When the aqueous conversion of [Cd(C2H8N2)(H2O)4]²⁺ (octahedral, singlet, ligand bound by 2 amine N) to [Cd(C2H8N2)(H2O)3]²⁺ (trigonal bipyramidal, singlet, ligand bound by 2 amine N) (balanced by liquid water; ligand, in any protonation state: ethylenediamine) is calculated with r²SCAN-D4/SMD//B3LYP-D4 with no outer waters (remark: not checked against measurements), the standard ΔG at 25 °C is 9.5 kJ/mol.
We ran PBE0-D3(BJ)/SMD//B3LYP-D4 with no outer waters on the aqueous conversion of [VOF(OH)2] (tetrahedral, singlet) to [VO2F(H2O)2] (trigonal bipyramidal, singlet) (reaction balanced with liquid water) (remark: not checked against measurements) and found that its standard ΔG at 25 °C is 31.0 kJ/mol.
We ran PBE0-D3(BJ)/SMD//B3LYP-D4 with no outer waters on the aqueous conversion of [TeO2(OH)]⁻ (trigonal pyramidal, singlet) to [TeO(OH)3]⁻ (seesaw, singlet) (reaction balanced with liquid water) (remark: not checked against measurements) and found that its standard ΔG at 25 °C is 12.3 kJ/mol.
When the aqueous conversion of [Co(CHO2)(H2O)5]⁺ (octahedral, quartet, ligand bound by 1 carboxyl O) to [Co(CHO2)(H2O)4]⁺ (octahedral, quartet, ligand bound by 2 carboxyl O) (balanced by liquid water; ligand, in any protonation state: formate) is calculated with PBE0-D3(BJ)/SMD//B3LYP-D4 with no outer waters (remark: not checked against measurements), the standard ΔG at 25 °C is 5.4 kJ/mol.
When the aqueous conversion of [MoO2(C6H7O7)(OH)] (distorted octahedral, singlet, ligand bound by 1 alcohol O and 2 carboxyl O, protonated at carboxyl O ×3) to [MoO(C6H6O7)(OH)2] (octahedral, singlet, ligand bound by 1 alcohol O and 2 carboxyl O, protonated at carboxyl O ×2) (balanced by liquid water; ligand, in any protonation state: citrate) is calculated with ωB97M-V/SMD//B3LYP-D4 with no outer waters (remark: not checked against measurements), the standard ΔG at 25 °C is 10.8 kJ/mol.
We ran r²SCAN-D4/SMD//B3LYP-D4 with no outer waters on the aqueous conversion of [Fe(CN)3(H2O)3] (octahedral, doublet, ligand bound by 3 C) to [Fe(CN)3(H2O)3] (octahedral, sextet, ligand bound by 3 C) (ligand, in any protonation state: cyanide) (remark: not checked against measurements) and found that its standard ΔG at 25 °C is 63.1 kJ/mol.
When the aqueous conversion of [Ta(HPO4)(OH)4(H2O)]⁻ (octahedral, singlet, ligand bound by 1 phosphoryl O, protonated at phosphoryl O) to [Ta(HPO4)(OH)4]⁻ (octahedral, singlet, ligand bound by 2 phosphoryl O, protonated at phosphoryl O) (balanced by liquid water; ligand, in any protonation state: phosphate) is calculated with ωB97M-V/SMD//B3LYP-D4 with no outer waters (remark: not checked against measurements), the standard ΔG at 25 °C is -0.9 kJ/mol.
We ran r²SCAN-D4/SMD//B3LYP-D4 with no outer waters on [SnCl(OH)3(H2O)2](aq) (distorted Oh, singlet) → [SnCl(OH)3(H2O)](aq) (TBP, singlet) (reaction balanced with liquid water) (remark: not checked against measurements) and found that its standard ΔG at 25 °C is 7.8 kJ/mol.
When the aqueous conversion of [In(SO4)(OH)(H2O)4] (octahedral, singlet, ligand bound by 1 sulfuryl O) to [In(SO4)(OH)(H2O)5] (pentagonal bipyramidal, singlet, ligand bound by 1 sulfuryl O) (balanced by liquid water; ligand, in any protonation state: sulfate) is calculated with LC-ωPBE-D3(BJ)/SMD//B3LYP-D4 with no outer waters (remark: not checked against measurements), the standard ΔG at 25 °C is 33.5 kJ/mol.
When the aqueous conversion of [Ba(C6H5O7)(H2O)5]⁻ (distorted dodecahedral, singlet, ligand bound by 1 alcohol OH and 2 carboxyl O, protonated at coordinated alcohol O) to [Ba(C6H5O7)(H2O)7]⁻ (capped square antiprismatic, singlet, ligand bound by 2 carboxyl O, protonated at alcohol O) (balanced by liquid water; ligand, in any protonation state: citrate) is calculated with ωB97M-V/SMD//B3LYP-D4 with no outer waters (remark: not checked against measurements), the standard ΔG at 25 °C is 28.8 kJ/mol.
When the aqueous conversion of [MoO2(HPO4)(OH)(H2O)2]⁻ (distorted octahedral, singlet, ligand bound by 1 phosphoryl O, protonated at phosphoryl O) to [MoO2(HPO4)(OH)]⁻ (trigonal bipyramidal, singlet, ligand bound by 2 phosphoryl O, protonated at phosphoryl O) (balanced by liquid water; ligand, in any protonation state: phosphate) is calculated with PBE0-D3(BJ)/SMD//B3LYP-D4 with no outer waters (remark: not checked against measurements), the standard ΔG at 25 °C is -17.5 kJ/mol.
We ran r²SCAN-D4/SMD//B3LYP-D4 with no outer waters on the aqueous conversion of [Cu(CH3S)(H2O)4]⁺ (square pyramidal, doublet, ligand bound by 1 thiol S) to [Cu(CH3S)(H2O)5]⁺ (octahedral, doublet, ligand bound by 1 thiol S) (balanced by liquid water; ligand, in any protonation state: methanethiolate) (remark: not checked against measurements) and found that its standard ΔG at 25 °C is 4.9 kJ/mol.
When the aqueous conversion of [TiOF3(OH)]²⁻ (distorted square pyramidal, singlet) to [TiF3(OH)3]²⁻ (octahedral, singlet) (balanced by liquid water) is calculated with PBE0-D3(BJ)/SMD//B3LYP-D4 with no outer waters (remark: not checked against measurements), the standard ΔG at 25 °C is 22.2 kJ/mol.
We ran PBE0-D3(BJ)/SMD//B3LYP-D4 with no outer waters on the aqueous conversion of [MnCl(OH)(H2O)4] (octahedral, sextet) to [MnCl(OH)(H2O)2] (tetrahedral, sextet) (reaction balanced with liquid water) (remark: not checked against measurements; a structure keeps a stray imaginary mode) and found that its standard ΔG at 25 °C is -21.2 kJ/mol.
When the aqueous conversion of [MoO2(C2H2O4)(C2O4)(OH)]⁻ (distorted octahedral, singlet, ligand bound by 3 carboxyl O, protonated at carboxyl O ×2) to [MoO2(C2HO4)(C2O4)]⁻ (octahedral, singlet, ligand bound by 4 carboxyl O, protonated at carboxyl O) (balanced by liquid water; ligand, in any protonation state: oxalate) is calculated with LC-ωPBE-D3(BJ)/SMD//B3LYP-D4 with no outer waters (remark: not checked against measurements), the standard ΔG at 25 °C is -19.9 kJ/mol.
When the aqueous conversion of [MoF(OH)4(H2O)]⁻ (distorted octahedral, triplet) to [MoOF(OH)2(H2O)]⁻ (trigonal bipyramidal, singlet) (reaction balanced with liquid water) is calculated with LC-ωPBE-D3(BJ)/SMD//B3LYP-D4 with no outer waters (remark: not checked against measurements), the standard ΔG at 25 °C is 38.3 kJ/mol.
We ran r²SCAN-D4/SMD//B3LYP-D4 with no outer waters on the aqueous conversion of [Ge(HO2)2(OH)2(H2O)] (trigonal bipyramidal, singlet, ligand bound by 2 O, protonated at O ×2) to [Ge(HO2)2(OH)2] (tetrahedral, singlet, ligand bound by 2 O, protonated at O ×2) (balanced by liquid water; ligand, in any protonation state: peroxide) (remark: not checked against measurements) and found that its standard ΔG at 25 °C is -2.1 kJ/mol.
We ran r²SCAN-D4/SMD//B3LYP-D4 with no outer waters on the aqueous conversion of [In(H2PO4)2(H2O)4]⁺ (octahedral, singlet, ligand bound by 2 phosphoryl O, protonated at phosphoryl O ×4) to [In(H2PO4)2(H2O)3]⁺ (octahedral, singlet, ligand bound by 3 phosphoryl O, protonated at phosphoryl O ×4) (balanced by liquid water; ligand, in any protonation state: phosphate) (remark: not checked against measurements) and found that its standard ΔG at 25 °C is 17.5 kJ/mol.
When the aqueous conversion of [Zn(C6H5O2)(H2O)4]⁺ (octahedral, singlet, ligand bound by 1 phenolic O and 1 phenolic OH, protonated at coordinated phenolic O) to [Zn(C6H5O2)(H2O)3]⁺ (trigonal bipyramidal, singlet, ligand bound by 1 phenolic O and 1 phenolic OH, protonated at coordinated phenolic O) (balanced by liquid water; ligand, in any protonation state: catecholate) is calculated with LC-ωPBE-D3(BJ)/SMD//B3LYP-D4 with no outer waters (remark: not checked against measurements), the standard ΔG at 25 °C is 0.0 kJ/mol.
When the aqueous conversion of [Cu(CH5N)(H2O)5]²⁺ (octahedral, doublet, ligand bound by 1 amine N) to [Cu(CH5N)(H2O)4]²⁺ (square pyramidal, doublet, ligand bound by 1 amine N) (balanced by liquid water; ligand, in any protonation state: methylamine) is calculated with ωB97M-V/SMD//B3LYP-D4 with no outer waters (remark: not checked against measurements), the standard ΔG at 25 °C is 4.6 kJ/mol.
When the aqueous conversion of [HfF(OH)4(H2O)]⁻ (octahedral, singlet) to [HfF(OH)4(H2O)2]⁻ (pentagonal bipyramidal, singlet) (balanced by liquid water) is calculated with ωB97M-V/SMD//B3LYP-D4 with no outer waters (remark: not checked against measurements), the standard ΔG at 25 °C is 32.9 kJ/mol.
We ran LC-ωPBE-D3(BJ)/SMD//B3LYP-D4 with no outer waters on the aqueous conversion of [Ru(C6H6O7)(H2O)4]⁺ (octahedral, doublet, ligand bound by 1 alcohol O and 1 carboxyl O, protonated at carboxyl O ×2) to [Ru(C6H6O7)(H2O)3]⁺ (octahedral, doublet, ligand bound by 1 alcohol OH and 2 carboxyl O, protonated at carboxyl O and coordinated alcohol O) (balanced by liquid water; ligand, in any protonation state: citrate) (remark: not checked against measurements) and found that its standard ΔG at 25 °C is -12.5 kJ/mol.
We ran r²SCAN-D4/SMD//B3LYP-D4 with no outer waters on the aqueous conversion of [Zr(NH2O)(OH)3(H2O)2] (distorted pentagonal bipyramidal, singlet, ligand bound by 1 O on N and 1 amine N) to [Zr(NH2OH)(OH)4(H2O)] (octahedral, singlet, ligand bound by 1 O on N, protonated at amine N) (balanced by liquid water; ligand, in any protonation state: hydroxylamine) (remark: not checked against measurements) and found that its standard ΔG at 25 °C is -4.6 kJ/mol.
When the aqueous conversion of [Cu(SO4)2(H2O)4]²⁻ (octahedral, doublet, ligand bound by 2 sulfuryl O) to [Cu(SO4)2(H2O)3]²⁻ (square pyramidal, doublet, ligand bound by 2 sulfuryl O) (balanced by liquid water; ligand, in any protonation state: sulfate) is calculated with r²SCAN-D4/SMD//B3LYP-D4 with no outer waters (remark: not checked against measurements), the standard ΔG at 25 °C is -6.6 kJ/mol.